Formula  Case  Method  Remark  Segregation energy relative to the same defect in bulk Si (negative = favorable) [eV]
diffusion of the As interstitial or interstitialcy along the Σ5 (001) twist grain boundary in diamond-cubic Si  defect charge 0  DFT (PBEsol)  not checked against measurements  -1.75